formula & symmetry & functional & Bi³⁺ A-band absorption energy [eV] \\
\hline
KScO2 & R-3m & r2SCAN with spin-orbit coupling, ΔSCF scaled to measurement & 3.35 \\